Compound	System	Theory	Remark	Free surface segregation energy E_seg (bulk W interstitial reference, most stable site on either fracture surface, exothermic negative) [eV]
H solute atom in the [001]-tilt Σ5 (310) symmetric grain boundary of bcc W	solute coverage of one atom per 0.79 nm²	DFT (r2SCAN)	not checked against measurements	-1.73